Calculated properties

Within transition-state theory on rev-vdW-DF2//r2SCAN+rVV10, the reaction C4H12NSi* → CH3* + C3H9NSi* at a full inhibitor layer of bis(dimethylamino)dimethylsilane (bound by SiMe2(NMe2)2 → SiC4H12N* + C2H6N*; 1.1 per nm²) on pristine (100) surface of TiN (lateral cell area: 1.78 nm²) (remark: r2SCAN+rVV10 missed its lab check on layers' densities and losses; the products may lie far above their lowest places; with estimated vibrations) is found to have a decadic logarithm of the reverse reaction rate constant, k in s⁻¹, at 250 °C of 10.7.